Computed values

- wurtzite GaN with Ca on 16.7% of the cation sites and Ti on 16.7% of the cation sites, (0001) film at 0% biaxial strain, one quasi-random Ga32Ca8Ti8N48 cell, single domain: LDA (remark: not checked against measurements) piezoelectric modulus e33 1.28 C m⁻², piezoelectric modulus e31 -0.50 C m⁻², piezoelectric modulus e15 -0.30 C m⁻², e31,f -1.11 C m⁻²
- yttrium-doped wurtzite Al0.67Sc0.33N (4.17% of cation sites), fully relaxed, single Al30Sc16Y2N48 SQS, single domain: r2SCAN+rVV10 (remark: not checked against measurements) piezoelectric modulus e33 2.62 C m⁻², piezoelectric modulus e31 -0.76 C m⁻², piezoelectric modulus e15 -0.25 C m⁻², e31,f -2.54 C m⁻²